C8H12S4 [No. 2] | r2SCAN+D3(BJ) | shear modulus (Hill average) 5.12 GPa | Young's modulus (Hill average) 13.15 GPa | Poisson's ratio (Hill average) 0.285
Mg2Cd2S3Se [R3m] | PET-OMAD-S (machine-learned potential) | shear modulus (Hill average) 15.40 GPa | Young's modulus (Hill average) 42.26 GPa | elastic constant C11 80.70 GPa | elastic constant C12 45.16 GPa | elastic constant C13 39.42 GPa | elastic constant C33 85.39 GPa
SrIrNi [No. 74] | SevenNet-0 (machine-learned potential) | shear modulus (Hill average) 28.22 GPa | Young's modulus (Hill average) 77.14 GPa | Poisson's ratio (Hill average) 0.367 | longitudinal speed of sound in a polycrystal 3.618 km/s | transverse speed of sound in a polycrystal 1.660 km/s | elastic Debye temperature 211.4 K
Hf6MoCu [Pmmm] | MACE-MPA-0 (machine-learned potential) | shear modulus (Hill average) 47.11 GPa | Young's modulus (Hill average) 125.0 GPa | Poisson's ratio (Hill average) 0.326 | longitudinal speed of sound in a polycrystal 3.780 km/s | transverse speed of sound in a polycrystal 1.920 km/s | elastic Debye temperature 236.1 K
PbCr2O5 [P21/m] | DFT-PBEsol (remark: not the ground state) | shear modulus (Hill average) 34.21 GPa | Young's modulus (Hill average) 87.85 GPa | largest spin moment on one atom 1.470 μB | Poisson's ratio (Hill average) 0.284 | longitudinal speed of sound in a polycrystal 4.254 km/s | transverse speed of sound in a polycrystal 2.337 km/s
La4AgSe7 [C2/m] | SevenNet-0 (machine-learned potential) | shear modulus (Hill average) 14.47 GPa | Young's modulus (Hill average) 39.65 GPa | Poisson's ratio (Hill average) 0.370 | longitudinal speed of sound in a polycrystal 3.440 km/s | transverse speed of sound in a polycrystal 1.565 km/s | elastic Debye temperature 172.0 K
ZrCo6P4 [No. 187] | SevenNet-0 (machine-learned potential) | shear modulus (Hill average) 61.47 GPa | Young's modulus (Hill average) 166.8 GPa | elastic constant C11 273.2 GPa | elastic constant C12 151.1 GPa | elastic constant C13 161.0 GPa | elastic constant C33 257.4 GPa
Co4In3Sn3 [No. 13] | PET-OMat-S (machine-learned potential) | shear modulus (Hill average) 48.19 GPa | Young's modulus (Hill average) 125.2 GPa | Poisson's ratio (Hill average) 0.299 | longitudinal speed of sound in a polycrystal 4.404 km/s | transverse speed of sound in a polycrystal 2.356 km/s | elastic Debye temperature 299.4 K
Ta2In2C [No. 166] | PET-OMAD-S (machine-learned potential) | shear modulus (Hill average) 69.22 GPa | Young's modulus (Hill average) 177.2 GPa | elastic constant C11 218.6 GPa | elastic constant C12 72.15 GPa | elastic constant C13 89.99 GPa | elastic constant C33 277.7 GPa
Al5RhPt2 [P3m1] | MACE-MPA-0 (machine-learned potential) | shear modulus (Hill average) 29.78 GPa | Young's modulus (Hill average) 82.24 GPa | elastic constant C11 158.9 GPa | elastic constant C12 86.45 GPa | elastic constant C13 83.43 GPa | elastic constant C33 221.3 GPa
ZrPtGe2 [No. 129] | MACE-MPA-0 (machine-learned potential) | shear modulus (Hill average) 74.22 GPa | Young's modulus (Hill average) 188.7 GPa | elastic constant C11 230.2 GPa | elastic constant C12 123.6 GPa | elastic constant C13 95.20 GPa | elastic constant C33 171.4 GPa
MoNi2Zn [P4/mmm] | PET-OMat-S (machine-learned potential) | shear modulus (Hill average) 83.53 GPa | Young's modulus (Hill average) 217.9 GPa | elastic constant C11 324.4 GPa | elastic constant C12 101.0 GPa | elastic constant C13 148.7 GPa | elastic constant C33 232.9 GPa
Mg2ScN [No. 166] | PET-OMat-S (machine-learned potential) | shear modulus (Hill average) 27.77 GPa | Young's modulus (Hill average) 72.21 GPa | elastic constant C11 148.3 GPa | elastic constant C12 38.83 GPa | elastic constant C13 28.14 GPa | elastic constant C33 81.20 GPa
Mg4PdAg2 [No. 166] | MACE-MPA-0 (machine-learned potential) | shear modulus (Hill average) 22.78 GPa | Young's modulus (Hill average) 59.63 GPa | elastic constant C11 87.99 GPa | elastic constant C12 42.28 GPa | elastic constant C13 30.51 GPa | elastic constant C33 86.92 GPa
La2MnRu3As4 [No. 115] | SevenNet-0 (machine-learned potential) | shear modulus (Hill average) 19.01 GPa | Young's modulus (Hill average) 53.75 GPa | elastic constant C11 130.4 GPa | elastic constant C12 80.61 GPa | elastic constant C13 95.28 GPa | elastic constant C33 137.2 GPa
CaAg2SnTe4 [No. 121] | PET-OMAD-S (machine-learned potential) | shear modulus (Hill average) 5.58 GPa | Young's modulus (Hill average) 15.85 GPa | elastic constant C11 46.64 GPa | elastic constant C12 39.46 GPa | elastic constant C13 33.82 GPa | elastic constant C33 30.54 GPa
SnSi6C3Ge4 [No. 8] | PET-OMat-S (machine-learned potential) | shear modulus (Hill average) 40.40 GPa | Young's modulus (Hill average) 98.86 GPa | Poisson's ratio (Hill average) 0.224 | longitudinal speed of sound in a polycrystal 5.111 km/s | transverse speed of sound in a polycrystal 3.050 km/s | elastic Debye temperature 392.7 K
Mn5Pt2PdNi2 [No. 123] | MACE-MPA-0 (machine-learned potential) | shear modulus (Hill average) 52.89 GPa | Young's modulus (Hill average) 143.8 GPa | elastic constant C11 214.7 GPa | elastic constant C12 128.0 GPa | elastic constant C13 164.5 GPa | elastic constant C33 187.3 GPa
B1 BeO | N12 | shear modulus (Hill average) 189.8 GPa | Young's modulus (Hill average) 456.5 GPa | elastic constant C11 368.6 GPa | elastic constant C12 199.2 GPa | elastic constant C44 323.0 GPa; vs experiment: BeO (P63mc): Young's modulus = 310 GPa (ceramic, 98% BeO); BeO (bromellite, P63mc): shear modulus = 162 GPa (298 K)
In5GaAs4Sb2 [P3m1] | PET-OMAD-S (machine-learned potential) | shear modulus (Hill average) 22.23 GPa | Young's modulus (Hill average) 57.87 GPa | elastic constant C11 80.17 GPa | elastic constant C12 33.10 GPa | elastic constant C13 29.69 GPa | elastic constant C33 92.38 GPa
CsHP2MoO9 [No. 14] | PET-OMat-S (machine-learned potential) | shear modulus (Hill average) 10.73 GPa | Young's modulus (Hill average) 27.28 GPa | Poisson's ratio (Hill average) 0.272 | longitudinal speed of sound in a polycrystal 3.313 km/s | transverse speed of sound in a polycrystal 1.856 km/s | elastic Debye temperature 241.1 K
K2NiCl5 [I4mm] | DFT-PBEsol | shear modulus (Hill average) 6.18 GPa | Young's modulus (Hill average) 16.37 GPa | elastic constant C11 24.92 GPa | elastic constant C12 11.51 GPa | elastic constant C13 12.28 GPa | elastic constant C33 19.49 GPa
Mn2RuZnC [No. 123] | PET-OMat-S (machine-learned potential) (remark: not the ground state) | shear modulus (Hill average) 71.35 GPa | Young's modulus (Hill average) 179.2 GPa | elastic constant C11 220.9 GPa | elastic constant C12 8.65 GPa | elastic constant C13 81.63 GPa | elastic constant C33 407.7 GPa
Ga3PAsSb [No. 156] | DFT-PBEsol | shear modulus (Hill average) 37.17 GPa | Young's modulus (Hill average) 93.69 GPa | elastic constant C11 117.9 GPa | elastic constant C12 43.26 GPa | elastic constant C13 32.25 GPa | elastic constant C33 135.4 GPa
C34H24O2 [No. 15] | r2SCAN+D3(BJ) | shear modulus (Hill average) 4.76 GPa | Young's modulus (Hill average) 12.43 GPa | Poisson's ratio (Hill average) 0.305
Ta4Os2NiPdSn4 [No. 82] | MACE-MPA-0 (machine-learned potential) | shear modulus (Hill average) 47.92 GPa | Young's modulus (Hill average) 131.9 GPa | elastic constant C11 250.7 GPa | elastic constant C12 143.1 GPa | elastic constant C13 141.7 GPa | elastic constant C33 244.6 GPa
Ga2AlAs2Sb [P3m1] | DFT-r2SCAN | shear modulus (Hill average) 38.38 GPa | Young's modulus (Hill average) 95.90 GPa | elastic constant C11 117.7 GPa | elastic constant C12 42.34 GPa | elastic constant C13 27.69 GPa | elastic constant C33 143.3 GPa
CdMnSe2 [No. 160] | SevenNet-0+D3(BJ) (machine-learned potential) (remark: not the ground state) | shear modulus (Hill average) 10.38 GPa | Young's modulus (Hill average) 29.16 GPa | elastic constant C11 67.80 GPa | elastic constant C12 45.99 GPa | elastic constant C13 39.69 GPa | elastic constant C33 74.96 GPa
RbKHgSb [No. 186] | PET-OMAD-S (machine-learned potential) | shear modulus (Hill average) 5.55 GPa | Young's modulus (Hill average) 14.81 GPa | energy relative to the P-6m2 structure -0.54 meV/atom | Poisson's ratio (Hill average) 0.334 | longitudinal speed of sound in a polycrystal 2.092 km/s | transverse speed of sound in a polycrystal 1.044 km/s
Nb5Mn4Co [No. 123] | PET-OMat-S (machine-learned potential) | shear modulus (Hill average) 73.78 GPa | Young's modulus (Hill average) 196.7 GPa | elastic constant C11 332.9 GPa | elastic constant C12 119.6 GPa | elastic constant C13 139.1 GPa | elastic constant C33 307.8 GPa
Sc2Cu2GeSiSb2 [P-4m2] | PET-OMat-S (machine-learned potential) | shear modulus (Hill average) 43.82 GPa | Young's modulus (Hill average) 111.7 GPa | elastic constant C11 136.3 GPa | elastic constant C12 64.40 GPa | elastic constant C13 59.52 GPa | elastic constant C33 110.0 GPa
Pb3S2Se [No. 15] | DFT-r2SCAN | shear modulus (Hill average) 30.75 GPa | Young's modulus (Hill average) 77.83 GPa | Poisson's ratio (Hill average) 0.266 | longitudinal speed of sound in a polycrystal 3.544 km/s | transverse speed of sound in a polycrystal 2.003 km/s